{"formula": "WNi4", "sg": "#87", "case": "single-crystalline, (110) top surface, in-plane current with I ⟂ [001], specularity parameter p = 0 at all surfaces", "xc": "r2SCAN + a Boltzmann size-effect model", "remark": "not checked against measurements; its bulk resistivity comes from a calculation that missed its lab check", "thin-film resistivity at 295 K and 5 nm thickness [μΩ-cm]": 47.0, "thin-film resistivity at 295 K and 10 nm thickness [μΩ-cm]": 39.8, "thin-film resistivity at 295 K and 20 nm thickness [μΩ-cm]": 36.1}
{"formula": "Pd3Be", "sg": "#63", "case": "grain-boundary-free, perfectly rough surfaces (p = 0), orientationally averaged", "xc": "PBEsol + a Boltzmann size-effect model", "remark": "not checked against measurements; its bulk resistivity comes from a calculation that missed its lab check", "thin-film resistivity at 295 K and 5 nm thickness [μΩ-cm]": 19.1, "thin-film resistivity at 295 K and 10 nm thickness [μΩ-cm]": 13.4, "thin-film resistivity at 295 K and 20 nm thickness [μΩ-cm]": 10.3, "thin-film resistivity at 295 K and 50 nm thickness [μΩ-cm]": 8.35}
{"formula": "LaCu2Si2", "sg": "#139", "case": "single-crystalline, (110) top surface, in-plane current with I ⟂ [1-11], specularity parameter p = 0 at all surfaces", "xc": "r2SCAN + a Boltzmann size-effect model", "remark": "not checked against measurements; its bulk resistivity comes from a calculation that missed its lab check", "thin-film resistivity at 295 K and 5 nm thickness [μΩ-cm]": 24.7, "thin-film resistivity at 295 K and 10 nm thickness [μΩ-cm]": 19.0, "thin-film resistivity at 295 K and 20 nm thickness [μΩ-cm]": 15.9}
{"formula": "YCoGe2", "sg": "Cmcm", "case": "(001) top surface, current in that plane and perpendicular to [100], single crystal with fully diffuse surfaces", "xc": "r2SCAN + a Boltzmann size-effect model", "remark": "not checked against measurements; its bulk resistivity comes from a calculation that missed its lab check", "thin-film resistivity at 295 K and 5 nm thickness [μΩ-cm]": 101, "thin-film resistivity at 295 K and 10 nm thickness [μΩ-cm]": 79.7, "thin-film resistivity at 295 K and 20 nm thickness [μΩ-cm]": 68.4}